First-principles data

## GaN, (10-10) film, t ≈ 11 Å, outermost Ga atoms replaced with In
GGA-PBE results
computed band-gap energy: 0.39 eV

## Zr4PtZn (C2/m), (100) slab, d_slab = 21.7 Å
DFT-LDA results
remark: doubtful: it includes the strain energy of another functional's geometry
surface energy: 2.48 J/m2

## YSc4Al2InN8 (Pm)
SevenNet-l3i5 (machine-learned potential) results
incompressibility: 152 GPa

## TiHfCN (R3m), neutral H interstitial defect, 28 atoms per supercell
r2SCAN meta-GGA results
DOS near EF (about ±0.4 eV): 0.274 states/eV per atom

## ZrWTe8 (P422)
GGA-PBE results
remark: without LO-TO splitting
highest phonon wavenumber at q = 0 (without LO–TO splitting): 198 cm^-1

## MgCdCl4 (P2/c), sheet, 1 layer
MACE-MPA-0+D3(BJ) (machine-learned potential) results
formation energy from the elements: -1.64 eV atom⁻¹

## Fe2AsI (P-6m2)
MACE-MPA-0 (machine-learned potential) results
V/N: 19.3 Å3/atom

## HfTiZr2O8 (I-42m), Nb substituting for Hf, substitution level 1/5
GGA-PBEsol results
net spin magnetization integrated over the cell: 1 μB
max. atomic spin moment ms: 0.448 μB

## In2Al3P4As (Imm2)
GGA-PBEsol results
computed band-gap energy: 1.35 eV

## CeIr2Si2 (P4/nmm), neutral Si vacancy (4-fold site), 30 atoms per supercell
r2SCAN meta-GGA results
DOS near EF (about ±0.4 eV): 0.831 states/eV per atom
spin polarization around the Fermi energy: 30.45 %
net spin magnetization integrated over the cell: 3.993 μB
max. atomic spin moment ms: 0.658 μB

## MnGa4 (R-3m), Ge substituting for Ga, substitution level 1/24
GGA-PBEsol results
substitution energy E_sub: 0.41 eV

## HfZrTiN3 (P3m1), neutral Zr vacancy, 24 atoms per supercell
r2SCAN+SOC results
DOS near EF (about ±0.4 eV): 0.309 states/eV per atom